First-principles data

compound	symmetry	case	method	remark	result
ordered InGa0.5Al0.5O3	P-6m2, #187	-	TPSS	-	E_f -2.1 eV atom⁻¹
Hg3SeTe2	P3m1	on the lattice of Cd3SeTe2	DFT (LDA)	-	lowest optical phonon frequency at Γ (imaginary shown as negative) 16.95 cm^-1
delafossite ScCuO2	R-3m, #166	at p = 1.5 GPa	DFT-PBEsol	-	ΔV/V -1.036 %
TaNbP2	Cm	at 6 GPa	MS2	-	calculated Eg 0.0 eV
MgGaAlSe4	I-4, #82	-	DFT (r2SCAN)	-	static dielectric constant ε0 8
double perovskite Ba2YBiO6	-	in the unit cell of Ba2YNbO6	GW (G₀W₀@PBEsol)	-	calculated Eg 4.1 eV
HfZrS4	R-3m	-	DFT-PBE	doubtful: it includes the strain energy of another functional's geometry	E_f -1.4 eV atom⁻¹
RuPt	P4/mmm, #123	(001) biaxial strain, ε = +1.6%	DFT (LDA)	doubtful	strain energy Es 10.24 meV per atom
ordered In0.25Al0.75As	Pm, #6	at p = 0.5 GPa	HSE06@PBE	-	calculated direct gap Eg,dir 1.998 eV
AuCrC2O6	R-3	-	MACE-MPA-0 (machine-learned potential)	doubtful: it relaxed to a cell whose proportions differ from the given one's by over 8%; without LO-TO splitting	highest-frequency Γ mode without LO–TO splitting 1274 cm^-1
CrVHfN3	I4mm, #107	-	DFT-PBEsol	doubtful	atomic volume 10 Å^3/atom
silicon carbide	P63/mmc, #194	-	DFT (r2SCAN)	-	D(E) averaged from about 0.2 eV below to about 0.2 eV above EF 0.084 states/eV per atom; ΔE relative to R3m 860.1 meV per atom
InB2Sb3	P3m1	at 1.5 GPa	rSCAN	-	D(E) averaged from about 0.2 eV below to about 0.2 eV above EF 0.367 states/eV per atom
Ti2PbCN2	P3m1, #156	-	DFT-PBE	-	E_f -0.5 eV atom⁻¹
VSnTe4	P3m1, #156	magnetic moments reversed on every other (10-10) plane	hybrid DFT (HSE06)	-	calculated Eg 0.0 eV
RbKNiF5	Cmcm	-	PBE+U	-	unit-cell parameter a 5.910 Å; b lattice parameter 14.38 Å; cell length c 6.594 Å
HfTaCo6Al4	Pmm2, #25	-	DFT-PBE	-	D(E) averaged from about 0.4 eV below to about 0.4 eV above EF 0.513 states/eV per atom; spin polarisation of the electronic states near the Fermi level 23.61 %; highest spin moment of any atom 0.607 μB
ZrSnSe4	-	atomically thin sheet, biaxial strain ε∥ = +1.5%	DFT-PBE	-	strain energy Es 3.993 meV per atom; avg. in-plane σ2D (tension > 0) 0.985 N/m
CdZn2Te3	P3m1	-	GW (G₀W₀@PBE)	-	calculated Eg 1.4 eV
BiSbTe3	R3m	-	DFT (LDA)	-	atomic volume 32 Å^3/atom
Pb3C2Ge	P3m1, #156	-	PET-OMat-S (machine-learned potential)	without LO-TO splitting	highest-frequency Γ mode without LO–TO splitting 438 cm^-1
Hf4Zr3N7	R-3m, #166	sheared by +3% between the [0001] and [1-100] axes	DFT (r2SCAN)	-	average nearest-neighbor distance 2.235 Å; minimum distance from Hf to its nearest neighbors 2.206 Å; longest center-to-vertex distance in the Hf coordination polyhedron 2.311 Å
ordered HgSe0.5Te0.5	R3m, #160	in the unit cell of Cd2SeTe	PBE+D4	without LO-TO splitting	highest-frequency Γ mode without LO–TO splitting 164 cm^-1
HfZrN2	P-6m2	-	PET-OMat-S (machine-learned potential)	-	lowest optical phonon frequency at Γ (imaginary shown as negative) 144.5 cm^-1
ScHO2	Cmc21, #36	at p = 4 GPa	r²SCAN+D3(BJ)	doubtful	hole effective mass (harmonic mean over directions) 1.044 m_e
SrBiO2I	Cmcm, #63	uniaxial [100] strain of -1.5%	DFT-PBEsol	-	electron effective mass m* 0.52 m_e
SiO2	P6222	+3.6% shear strain between [0001] and [11-20]	vdW-DF2	doubtful	hole effective mass (harmonic mean over directions) 2.362 m_e
tin monoxide	-	atomically thin sheet, +1.2% uniaxial strain along the shortest lattice vector	DFT-PBE	-	calculated Eg 3.0 eV
TmMn6Sn4Ge2	P6/mmm, #191	-	DFT-PBE	-	atomic volume 16 Å^3/atom
Cs2RbTaO8	I-42m	-	DFT (r2SCAN)	-	isotropic shear modulus μ (Hill approximation) 11.14 GPa; VRH Young's modulus 29.86 GPa; elastic modulus C11 67.21 GPa; elastic modulus C12 19.21 GPa; elastic modulus C13 16.92 GPa
Zn2Al2S5	P-3m1	-	PET-OMat-S+D3(BJ) (machine-learned potential)	-	E_f -0.9 eV atom⁻¹
TiSiS4	P-4m2, #115	-	PBE+D3(BJ)	without LO-TO splitting	highest-frequency Γ mode without LO–TO splitting 609 cm^-1